Task: estimate the r2SCAN+U result for VNi3Cs2F12 (R-3m).
Answer: calculated minimum direct energy gap 0.99 eV

Q: What does DFT-r2SCAN give for GaCo4Mn3 (I4/mmm)?
A: The formation energy is -0.16 eV per atom.

Task: estimate the DFT-r2SCAN result for LiPaPt6 (P4/mmm).
Answer: interband contribution to ε2 at 3 eV 19 and interband contribution to ε2 at 5 eV 11

Task: estimate the DFT-r2SCAN result for GaCaTeO5 (C2/c).
Answer: reflectance at 450 nm 14 %, reflectance at 550 nm 11 %, reflectance at 633 nm 9 % and reflectance at 650 nm 8 %

Q: What does DFT-r2SCAN give for Mg5Zn4Sn (P4/mmm)?
A: The Bader partial charge averaged over Mg sites is 1.53 e, the Bader partial charge averaged over Zn sites is -1.61 e and the Bader partial charge averaged over Sn sites is -1.20 e.

Task: estimate the r2SCAN+U+rVV10 result for NiCs2GeBr6 (Fm-3m).
Answer: calculated band gap 1.61 eV

Task: estimate the DFT-r2SCAN result for ZnIrHf2 (P4/mmm).
Answer: formation energy -0.61 eV per atom

Task: estimate the DFT-r2SCAN result for ilmenite-type ZnTiO3 (R-3).
Answer: average Bader volume of Zn 8.8 Å3, average Bader volume of Ti 6.9 Å3 and average Bader volume of O 11.9 Å3

Q: What does DFT-r2SCAN give for NiLa2BaO5 (Immm)?
A: The magnetic transition temperature (MFA) is 254 K, the Weiss temperature is -238 K, the width of the magnon spectrum is 71 meV and the maximum spin wave speed c_max is 42 km/s.

Q: What does r2SCAN+rVV10 give for TiBaSe2S (P4/mmm)?
A: The formation energy is -1.76 eV per atom.

Task: estimate the r2SCAN+rVV10 result for MgCaBaTe3 (Cmcm).
Answer: atomic volume 34.1 Å3/atom

Q: What does r2SCAN+rVV10 give for HgAs (R-3m)?
A: The average electron effective mass is 0.17 m_e.

Q: What does DFT-r2SCAN give for V2B (Fddd)?
A: The electronic DOS at the Fermi energy is 0.53 per eV per atom.

Q: What does r2SCAN+U shifted to the HSE06 gap give for FeTaO4 (Cmmm)?
A: The long-wavelength limit of the optical refractive index n∞ is 2.26, the ε∞ is 5.12, the 589 nm refractive index is 2.36, the long-wavelength Δn is 0.204, the birefringence (λ = 589 nm) is 0.227 and the constringence is 17.

Task: estimate the DFT-r2SCAN result for Mn5MoTi4 (P4/mmm).
Answer: elastic stiffness C11 320 GPa, elastic stiffness C12 80.1 GPa, elastic stiffness C13 71.5 GPa, elastic stiffness C33 279 GPa, elastic stiffness C44 65.9 GPa and elastic stiffness C66 69.7 GPa

Task: estimate the r2SCAN+U result for FeBa3O5 (Pnma).
Answer: maximum sphere-projected spin moment 3.01 μB and altermagnetic stabilisation energy, min E_other − min EAM -3.3 meV per magnetic atom